Computed values

crystal, space group, case, theory, result
TiSiO4, Cmmm, "+2% uniaxial strain along [001], other dimensions held", rigid-ion Morse (force field), energy difference ΔE with respect to the unstrained lattice 5.410 meV atom⁻¹; uniaxial stress (tension positive) 8.973 GPa
WMoN2, C2/m, "under uniaxial strain of +1% in the [010] direction, other dimensions fixed", DFT-PBE, energy difference ΔE with respect to the unstrained lattice 1.582 meV atom⁻¹; uniaxial stress (tension positive) 5.948 GPa
Ti3Pt, Pm-3n, "+3% uniaxial strain along [111], other dimensions held", PET-OMat-S (machine-learned potential), energy difference ΔE with respect to the unstrained lattice 9.626 meV atom⁻¹; uniaxial stress (tension positive) 6.343 GPa
CuAlCl2Br2, Cm, +2% strain applied along the [010] axis, PBE+D3(BJ), energy difference ΔE with respect to the unstrained lattice 1.778 meV atom⁻¹; uniaxial stress (tension positive) 1.256 GPa
Mo2RuCuAl8, Pmm2, (001)-plane biaxial strain: +1%, PET-OMAD-S (machine-learned potential), energy difference ΔE with respect to the unstrained lattice 3.115 meV atom⁻¹; avg. in-plane stress (+ = tension) 2.794 GPa
PbSiO3, Pm-3m, +6.75% shear strain between [001] and [110], DFT-PBEsol, energy difference ΔE with respect to the unstrained lattice 29.71 meV atom⁻¹; σ_shear 13.84 GPa
CoBiTe, P2/m, -1.2% uniaxial strain along [100], PET-MAD-S 1.6 (machine-learned potential), energy difference ΔE with respect to the unstrained lattice 0.898 meV atom⁻¹; uniaxial stress (tension positive) -1.073 GPa
PbZnTe2, -, "2D slab, +0.5% equibiaxial in-plane strain", AM05, energy difference ΔE with respect to the unstrained lattice 0.359 meV atom⁻¹; avg. in-plane σ2D (tension > 0) 0.278 N/m